DFT results

| crystal | space group | system | theory | remark | result |
|---|---|---|---|---|---|
| Mg14GaSn | P4/mmm | neutral Mg vacancy (site 5 of 5), 32-atom cell | r2SCAN-L | - | density of states within about 0.4 eV of the Fermi level 0.409 states/eV per atom |
| Y₂RhZn₆ | P-3m1, #164 | (11-20) facet, 11.1 Å film | HSE06 | - | work function 4.0 eV |
| Mn₄GaGe | Cmcm, #63 | - | GGA-PBEsol | - | density of states within about 0.4 eV of the Fermi level 0.975 states/eV per atom; spin polarisation near the Fermi level 17.90 %; largest spin moment on one atom 2.263 μB |
| Fe₈CoPt₅Ni₂ | P-1, #2 | far pair | EAM (force field) | doubtful: the cell, or its vacuum, may be too small for this result | interaction energy of the pair (negative for attraction) 0.003 eV |
| Y₃GaSe₂ | Immm, #71 | (010) facet, 5.7 Å film | HSE06 | doubtful | work function 3.2 eV |
| Ca₃Au₄Zn₇ | P-1, #2 | neutral Zn on the Au site (5-fold site), 28-atom cell, from the pure elements | rev-vdW-DF2 | doubtful: it includes the strain energy of another functional's geometry | formation energy 0.9 eV |
| CoAg2Al2 | R3m | (11-20) surface, 7.0 Å film | HSE06 | doubtful: it includes the strain energy of another functional's geometry | surface energy 1.0 J/m2 |
| Ta₂Ti₂Mo₅ | Fmm2, #42 | - | EAM (force field) | - | volume 16 Å³/atom |